Simulation summary

HSE06 ΔSCF on r²SCAN+rVV10 geometries run on pristine monoclinic HfO₂(1̄11), C atom (bonded to 2 H, O and C) of intact adsorbed EtOH, coverage 0.76 × 10¹⁴ cm⁻² (remark: its lab check passed, but had no case like this) finished: C 1s core-level binding energy (CLBE, from the surface's pre-adsorption vacuum level, aligned to one measured peak) = 291.95 eV
HSE06 ΔSCF on r²SCAN+rVV10 geometries run on SiO₂ (amorphous, 4.1 surface OH per nm²), C atom (in a molecule with no bond to the surface; bonded to 2 H, C and Si) of intact adsorbed Si(nPr)Cl3, coverage 0.69 × 10¹⁴ cm⁻² (remark: its lab check passed, but had no case like this; one small patch, and a learned potential made the glass; the surface is metastable, as it has a lower form) finished: C 1s core-level binding energy (CLBE, from the surface's pre-adsorption vacuum level, aligned to one measured peak) = 289.88 eV
RPBE ΔSCF on r²SCAN+rVV10 geometries run on clean (110) surface of molybdenum, C atom (bonded to 2 H, C and Ru; one of 2 alike) of intact adsorbed tricarbonyl(2,3-dimethylbutadiene)ruthenium, coverage 0.89 × 10¹⁴ cm⁻² (remark: its lab check passed, but had no case like this; at best metastable, as a reacted form is lower) finished: C 1s core-level binding energy (CLBE, Fermi-level reference, aligned to one measured peak) = 283.75 eV
HSE06 ΔSCF on r²SCAN+rVV10 geometries run on Si(100)-(2×1), with one OH and one H on each dimer, and every OH on the same side of the row, C atom (in a molecule with no bond to the surface; bonded to 2 O and C) of intact adsorbed acetic acid, coverage 0.85 per nm² (remark: at best metastable, as a reacted form is lower; less sure, as electrons probably drifted into a level that the hole pulls down; a charge-transfer final state, so the main line may lie higher) finished: C 1s core-level binding energy (CLBE, from the surface's pre-adsorption vacuum level, aligned to one measured peak) = 293.26 eV